DFT results

At the r²SCAN level, gallium antimonide (GaSb) (F-43m) (in tension along [110], other stresses relaxed) shows an interatomic distance of the most elongated Ga-Sb neighbor pair at 0% strain in tension of 2.657 Å, an interatomic distance of the most elongated Ga-Sb neighbor pair at 1% strain in tension of 2.666 Å, an interatomic distance of the most elongated Ga-Sb neighbor pair at 2.5% strain in tension of 2.680 Å, an interatomic distance of the most elongated Ga-Sb neighbor pair at 5% strain in tension of 2.706 Å, an interatomic distance of the most elongated Ga-Sb neighbor pair at 7.5% strain in tension of 2.733 Å and an interatomic distance of the most elongated Ga-Sb neighbor pair at 10% strain in tension of 2.761 Å.